Simulation summary

With DFT-r2SCAN, we obtain for Zr at the Σ7 (321)[-111] symmetric tilt grain boundary in fcc Cu (one solute atom per 0.96 nm²) (remark: not checked against measurements) a solute segregation energy at the as-cleaved fracture surface, no redistribution to more stable sites, relative to a substitutional site in bulk Cu (negative means attraction to the surface) of -0.46 eV.